Simulation summary

Q: What does HSE06 hybrid DFT give for Ca3PdAs4 (Immm) (remark: doubtful)?
A: The density of states within about 0.2 eV of the Fermi energy is 0.139 states/eV per atom.

Q: What does r2SCAN meta-GGA give for W4SiC2P (P-6m2) (lattice fixed to that of Nb4SiC2P)?
A: The density of states within about 0.2 eV of the Fermi energy is 0.518 states/eV per atom.

Q: What does DFT (PBEsol) give for CaMnRhP2 (I-4m2)?
A: The density of states within about 0.2 eV of the Fermi energy is 0.431 states/eV per atom, the Hill-averaged shear modulus GH is 88.45 GPa, the Young's modulus (Voigt–Reuss–Hill average) is 212.5 GPa, the stiffness matrix element C11 is 283.6 GPa, the stiffness matrix element C12 is 95.56 GPa and the stiffness matrix element C13 is 60.68 GPa.

Task: estimate the DFT-LDA result for W4TiC5 (Amm2).
Answer: density of states within about 0.2 eV of the Fermi energy 0.540 states/eV per atom

Task: estimate the SCAN+rVV10 result for Zr2RuIn (P4/mmm).
Answer: density of states within about 0.2 eV of the Fermi energy 0.740 states/eV per atom and average electron speed at the Fermi level 2.833 10⁵ m/s

Task: estimate the rVV10 result for TaHfMoS6 (P3m1).
Answer: density of states within about 0.2 eV of the Fermi energy 0.382 states/eV per atom, Hill-averaged shear modulus GH 26.53 GPa, Young's modulus (Voigt–Reuss–Hill average) 67.95 GPa, stiffness matrix element C11 171.1 GPa, stiffness matrix element C12 62.20 GPa and stiffness matrix element C13 11.43 GPa

Task: estimate the DFT (PBEsol) result for PtAl3 (P-3m1) (lattice fixed to that of CuAl3).
Answer: density of states within about 0.2 eV of the Fermi energy 0.384 states/eV per atom, average electron speed at the Fermi level 7.816 10⁵ m/s, direction-averaged ωp 7.910 eV, free-carrier plasma energy in the ab plane 7.186 eV, c-axis Drude plasma frequency 9.188 eV and (ρλ)_avg over directions 8.383 10⁻¹⁶ Ω m²

Q: What does DFT-LDA give for TiSnSe2Te2 (C2/m) (on the lattice of HfSnSe2Te2)?
A: The density of states within about 0.2 eV of the Fermi energy is 0.510 states/eV per atom.

Q: What does rev-vdW-DF2 give for La4IrZn3 (P4/mmm)?
A: The density of states within about 0.2 eV of the Fermi energy is 0.834 states/eV per atom.

Task: estimate the DFT (PBEsol) result for Ti3C (R-3c).
Answer: density of states within about 0.2 eV of the Fermi energy 0.814 states/eV per atom

Q: What does r2SCAN meta-GGA give for Ta2V2CN (P3m1) (lattice fixed to that of Ta2Nb2CN)?
A: The density of states within about 0.2 eV of the Fermi energy is 0.551 states/eV per atom, the direction-averaged ωp is 3.773 eV, the free-carrier plasma energy in the ab plane is 3.728 eV, the c-axis Drude plasma frequency is 3.860 eV, the (ρλ)_avg over directions is 13.59 10⁻¹⁶ Ω m² and the basal-plane resistivity scaling figure of merit (ρ0λ) is 13.17 10⁻¹⁶ Ω m².

Q: What does AM05 give for Ba2Zn4AlGaIn2 (Amm2)?
A: The density of states within about 0.2 eV of the Fermi energy is 0.400 states/eV per atom.

Q: What does vdW-DF2 give for BaAu2SiTe3Se (Cm) (lattice fixed to that of BaAg2SiTe3Se)?
A: The density of states within about 0.2 eV of the Fermi energy is 0.050 states/eV per atom.

Task: estimate the DFT (PBEsol) result for HfVW (P3m1).
Answer: density of states within about 0.2 eV of the Fermi energy 1.142 states/eV per atom, average electron speed at the Fermi level 3.015 10⁵ m/s, Hill-averaged shear modulus GH 39.51 GPa, Young's modulus (Voigt–Reuss–Hill average) 110.7 GPa, stiffness matrix element C11 229.8 GPa and stiffness matrix element C12 198.6 GPa

Task: estimate the LAK result for Hf2CB (P4/nmm).
Answer: density of states within about 0.2 eV of the Fermi energy 0.329 states/eV per atom

Task: estimate the AM05 result for Li4CuSi (P4/mmm).
Answer: density of states within about 0.2 eV of the Fermi energy 0.321 states/eV per atom

Q: What does SOGGA give for Nb3P2 (P4/mbm)?
A: The density of states within about 0.2 eV of the Fermi energy is 0.642 states/eV per atom.

Task: estimate the DFT (PBEsol) result for Sr2Zn2In2Al3Ga (C2).
Answer: density of states within about 0.2 eV of the Fermi energy 0.302 states/eV per atom, Hill-averaged shear modulus GH 31.83 GPa, Young's modulus (Voigt–Reuss–Hill average) 79.75 GPa, Poisson's ratio (Voigt–Reuss–Hill average) 0.253, longitudinal sound velocity vl (polycrystalline) 4.312 km/s and aggregate shear-wave velocity VS 2.480 km/s

Task: estimate the DFT (PBEsol) result for YZn2Ge (P4/mmm) (+0.8% biaxial strain in the (001) plane).
Answer: density of states within about 0.2 eV of the Fermi energy 0.291 states/eV per atom, average electron speed at the Fermi level 8.880 10⁵ m/s, ΔE vs. the undeformed cell 1.346 meV per atom and mean biaxial stress (tension positive) 1.526 GPa

Task: estimate the HSE06 hybrid DFT result for Mg2AuAg (P4/mmm).
Answer: density of states within about 0.2 eV of the Fermi energy 0.251 states/eV per atom and average electron speed at the Fermi level 12.67 10⁵ m/s

Task: estimate the DFT-LDA result for Mo2Fe (P-3m1) (at 2.5 GPa).
Answer: density of states within about 0.2 eV of the Fermi energy 0.975 states/eV per atom, spin polarisation near the Fermi level 33.51 % and largest local spin magnetic moment μ_spin 1.801 μ_B

Q: What does PBEsol+SOC give for MoMn2Pt (P4/mmm) (lattice fixed to that of CrMn2Pt)?
A: The density of states within about 0.2 eV of the Fermi energy is 0.793 states/eV per atom, the largest local spin magnetic moment μ_spin is 1.009 μ_B and the maximum absolute m_orb over all atomic sites is 0.009 μ_B.

Task: estimate the DFT (PBEsol) result for LaPdPt4 (Cmmm) (lattice fixed to that of LaPdNi4).
Answer: density of states within about 0.2 eV of the Fermi energy 0.605 states/eV per atom

Task: estimate the HSE06 hybrid DFT result for CaCdLaAg (P4mm).
Answer: density of states within about 0.2 eV of the Fermi energy 0.535 states/eV per atom, average electron speed at the Fermi level 4.587 10⁵ m/s, Hill-averaged shear modulus GH 18.43 GPa, Young's modulus (Voigt–Reuss–Hill average) 47.49 GPa, stiffness matrix element C11 50.44 GPa and stiffness matrix element C12 30.98 GPa

Q: What does TM give for La2CoRh2Ni (C2/m) (uniaxial strain ∥ [010]: +1.6%, transverse dimensions constant)?
A: The density of states within about 0.2 eV of the Fermi energy is 0.792 states/eV per atom.

Q: What does DFT (PBEsol) give for FeCo2PdN (P4/mmm) (under +1.12% shear between [110] and [001])?
A: The density of states within about 0.2 eV of the Fermi energy is 0.914 states/eV per atom, the spin polarisation near the Fermi level is -60.78 %, the largest local spin magnetic moment μ_spin is 2.507 μ_B, the ΔE vs. the undeformed cell is 0.380 meV per atom and the stress in shear is 1.015 GPa.

Task: estimate the r²SCAN+rVV10 result for ZrRu4Si3 (P4/mmm) (lattice fixed to that of ZrRu4Al3).
Answer: density of states within about 0.2 eV of the Fermi energy 0.179 states/eV per atom

Task: estimate the HSE06 hybrid DFT result for Cd3SeTe2 (P-3m1).
Answer: density of states within about 0.2 eV of the Fermi energy 0.201 states/eV per atom

Q: What does r²SCAN+SOC give for ZrNb2C2 (Immm)?
A: The density of states within about 0.2 eV of the Fermi energy is 0.296 states/eV per atom.

Q: What does v2-sregTM give for BaHfAs2 (R-3m)?
A: The density of states within about 0.2 eV of the Fermi energy is 0.160 states/eV per atom and the average electron speed at the Fermi level is 5.209 10⁵ m/s.

Q: What does DFT (PBEsol) give for Lu2Ni2Te (P-6m2)?
A: The density of states within about 0.2 eV of the Fermi energy is 1.121 states/eV per atom, the Hill-averaged shear modulus GH is 31.04 GPa, the Young's modulus (Voigt–Reuss–Hill average) is 83.36 GPa, the stiffness matrix element C11 is 124.5 GPa, the stiffness matrix element C12 is 71.51 GPa and the stiffness matrix element C13 is 68.55 GPa.

Task: estimate the HSE06 hybrid DFT result for ScSb (P63/mmc).
Answer: density of states within about 0.2 eV of the Fermi energy 0.145 states/eV per atom